Calculated properties

Q: What does the study of a defect (r²SCAN, against HSE06's band edges) give for interstitial hydrogen in Ca2ZrO4 (space group Pbam, #55)?
A: The formation energy of the defect with the Fermi level at mid-gap, under growth conditions that favour it is 0.94 eV.

Q: What does the study of a defect (r²SCAN, against HSE06's band edges) give for interstitial C in coesite (SiO2) (space group C2/c)?
A: The formation energy of the defect with the Fermi level at mid-gap, under growth conditions that favour it is 5.49 eV and the formation energy of the interstitial with the Fermi level at midgap, referenced to the pure element is 5.49 eV.